Calculated properties

Sn2ZnO3 (P4/nmm) by DFT-LDA -> calculated Eg 0.00 eV
ZnSeCl (P21/m) by PBE+D3(BJ) -> calculated Eg 0.00 eV